DFT results

CF adsorbed on Ru(0001)-(2×2)-O with 0.25 ML O in hcp hollows (0.99 intact molecules per nm²) was studied in vdW-DF2 (remark: at best metastable, as a reacted form is lower in r2SCAN+rVV10), where its shortest bond from adsorbate C to surface Ru equals 2.04 angstrom.